LDA run on MgTi3C (Pm-3m) finished: electronic DOS in a window of about ±0.4 eV centered on the Fermi energy = 0.664 states/eV per atom
LDA run on triclinic MgSc3N (P1) finished: electronic DOS in a window of about ±0.4 eV centered on the Fermi energy = 1.021 states/eV per atom